Calculations on a P_S center in sphalerite (zinc monosulfide) (C1-symmetric defect with net charge +3) with HSE06 at r2SCAN's lattice (remark: the defect has a further local mode, which wasn't calculated; the cell may be too small) yield an average P–S bond length (2 bonds of the defect P, 64-site supercell, single k-point) of 2.160 Å.